We ran PBE+SOC on La₂AlAs₃ [P6̄m2, no. 187] and found that its electronic density of states near the Fermi level (within about 0.2 eV) is 0.492 states/eV per atom.
When TaWS₄ [P6̄m2, no. 187] is calculated with LDA, the electronic density of states near the Fermi level (within about 0.2 eV) is 0.391 states/eV per atom.